DFT results

1. MoCuAl₂ (P4/mmm, No. 123): HSE06 formation energy -0.27 eV per atom
2. Sn₃Si₅C₆Ge₂ (R3m, No. 160): HSE06 (remark: doubtful: it includes the strain energy of another functional's geometry) formation energy 0.42 eV per atom
3. NbSn₂Te₂S₂Se₂ (Cm, No. 8): rVV10 formation energy -0.42 eV per atom
4. CaGeO₃ perovskite (Pnma, No. 62): MACE-MPA-0 (machine-learned potential) formation energy -2.39 eV per atom; vs experiment: CaGeO3 (triclinic, P-1): formation enthalpy -1285.3 kJ/mol (298 K)